Simulation summary

When the gas-phase reaction e + YCl3(CO) → CO⁺ + YCl3 + 2e is calculated with CCSD(T)//ωB97X-D3(BJ) (remark: not checked against measurements), the minimum energy thermochemically required for the reaction at 0 K is 14.61 eV.

We ran CCSD(T)//ωB97X-D3(BJ) on the polar dissociation of an isolated YBr2 molecule to YBr⁺ and Br⁻ by electron impact (remark: not checked against measurements) and found that its minimum energy thermochemically required for the reaction at 0 K is 7.54 eV.

We ran PBE0-D3(BJ)//ωB97X-D3(BJ) on the gas-phase dissociative electron attachment e⁻ + Ni(MeCp)H → Ni(MeCp) + H⁻ (remark: not checked against measurements) and found that its minimum energy thermochemically required for the reaction at 0 K is 2.29 eV.

When the ionizing collision of an electron with a free SnHBr3 molecule producing SnHBr2 + Br⁺ + 2e is calculated with r2SCAN-D4//ωB97X-D3(BJ) (remark: not checked against measurements), the minimum energy thermochemically required for the reaction at 0 K is 14.92 eV.